Computed values

Compound; Space group; System; Theory; Defect formation enthalpy ΔHf [eV]
H6 Li4 Os1; No. 167; neutral Os vacancy, 44-atom supercell, referenced to the pure elements; PET-OMat-S (machine-learned potential); 3.7
ScRh6As4; P-6m2; neutral Rh vacancy (11-fold site), 33-atom cell, from the pure elements; DFT (r2SCAN); 0.8